Computed values

Crystal	Case	Theory	Remark	Energy referenced to the polar Pca21 film [meV per formula unit]
La-doped tetragonal (P42/nmc) HfO2 with La on 6.25% of cation sites and compensating vacancies on 1.56% of O sites	epitaxial constraint: polar phase (111), biaxial strain +1%, orientation of lowest energy for this phase, 1 SQS, Hf30La2O63	r2SCAN	the same calculation in r2SCAN+rVV10 missed its lab check; the tetragonal cell is distorted, and is tetragonal only on average	25.3
Ca-doped tetragonal (P42/nmc) Hf0.5Zr0.5O2 with Ca on 6.25% of cation sites and compensating vacancies on 3.12% of O sites	epitaxial constraint: polar phase (111), biaxial strain 0%, orientation of lowest energy for this phase, 1 SQS, Hf15Zr15Ca2O62	HSE06 on r2SCAN+rVV10 geometries	the same calculation in r2SCAN+rVV10 missed its lab check; the tetragonal cell is distorted, and is tetragonal only on average	-13.9
HfO2:Gd (Pca2₁, 6.25% cation-site substitution, 1.56% of O sites vacant for charge balance)	epitaxial constraint: polar phase (111), biaxial strain -3%, orientation of lowest energy for this phase, 1 SQS, Hf30Gd2O63	HSE06 on r2SCAN+rVV10 geometries	not checked against measurements	-7.1